r2SCAN+rVV10 predicts that PdTe2Se2 (C2/m) has a resistivity times mean free path along worst axis of 39.5 ×10⁻¹⁶ Ω m².

r2SCAN predicts that Sc₆BiP₂Te₃ (C2/m) has a resistivity times mean free path along worst axis of 71.3 ×10⁻¹⁶ Ω m².

r2SCAN gives LaPd₃Zn₂ (P6/mmm) a resistivity times mean free path along worst axis of 20.8 ×10⁻¹⁶ Ω m².

r2SCAN predicts that CaLa2MgCo (P4/mmm) has a resistivity times mean free path along worst axis of 25.0 ×10⁻¹⁶ Ω m².

r2SCAN predicts that Mg₃AgGa (C2/m) has a resistivity times mean free path along worst axis of 15.5 ×10⁻¹⁶ Ω m².

r2SCAN predicts that NiAs-type TiSe (P63/mmc) has a resistivity times mean free path along worst axis of 31.5 ×10⁻¹⁶ Ω m².

r2SCAN+rVV10 predicts that La₃Sb₂P (Fddd) has a resistivity times mean free path along worst axis of 208 ×10⁻¹⁶ Ω m².

r2SCAN predicts that ZrCoGe (P-62m) has a resistivity times mean free path along worst axis of 62.2 ×10⁻¹⁶ Ω m².